Calculated properties

* InAlP₂ (space group P-4m2, tetragonal), Bi at the Al position: DD-RSH-CAM zero phonon line (electron capture at charge +1) 1.36 eV, relaxation energy (electron capture at charge +1) 0.17 eV, mean phonon energy (electron capture at charge +1) 38 meV, lower bound on the Huang Rhys factor (electron capture at charge +1) 4.4, classical barrier to nonradiative capture (electron capture at charge +1) 2.06 eV, emission peak if radiative (electron capture at charge +1) 1.19 eV